compound & system & functional & longest intra-adsorbate C-F bond length [Å] \\
\hline
Al(CH3CH(CH2)CH3)2(hfac) adsorbed on Al/Cu-terminated η2-CuAl(001) (axes b < c < a) & hfac: hexafluoroacetylacetonate & rev-vdW-DF2 & 1.37 \\